Simulation summary

SG4 run on ZnCdHg3STe4 (Cm) finished: mixing energy relative to Cd2Hg3STe4 and Zn2Hg3STe4 in the Cm structure = 2.355 meV per atom